DFT results

Calculations on the surface reaction HCOOH_ads → HCOO_ads + H_ads on Rh(111) with 6.0 × 10¹⁴ cm⁻² of preadsorbed Cl (surface cell area 1.01 nm²) with optB88-vdW//rev-vdW-DF2 (remark: the same calculation in rev-vdW-DF2 missed its lab check on clean surfaces' barriers) yield a transition-state energy relative to the adsorbed reactant of 0.57 eV, an activation energy of the reverse reaction from the separately adsorbed products of 0.73 eV and a coverage-induced shift of the transition-state energy from its clean-surface value, both relative to the gas phase of 0.15 eV.
With ωB97X-D3(BJ), we obtain for gaseous BCl2(OSiMe3) (name: dichloro(trimethylsiloxy)borane) a B Hirshfeld charge of 0.23 e, a minimum Hirshfeld charge on a single Cl atom of -0.09 e, a most positive Hirshfeld charge on a single Cl atom of -0.08 e and a Hirshfeld charge on the trimethylsiloxo ligand of -0.05 e.